Computed values

formula & space group & method & remark & atomic volume [A^3/atom] \\
\hline
CuNi$_{3}$Ru$_{4}$ & P2/m, No. 10 & PBEsol & - & 12.2 \\
CuHf$_{4}$RhTi$_{3}$Zr$_{3}$ & R3m, No. 160 & PBEsol & - & 18.9 \\
Au$_{2}$Ge$_{2}$ScY & P3m1, No. 156 & PET-MAD-S 1.6 (machine-learned potential) & - & 19.8 \\
Ba$_{4}$CuH$_{12}$Zn & Cmmm, No. 65 & PBEsol & doubtful: it relaxed to a cell whose proportions differ from the given one's by over 8% & 12.9 \\
BiGaGeS & P3m1, No. 156 & rev-vdW-DF2 & - & 26.8 \\
Cs4Mg2SnSi & Amm2 & PBEsol+D3 & - & 41.8 \\
NTiV & P3m1, No. 156 & PBEsol & - & 11.1 \\
I$_{2}$La$_{2}$Pb & P$\bar{3}$m1, No. 164 & optB86b-vdW & - & 40.2 \\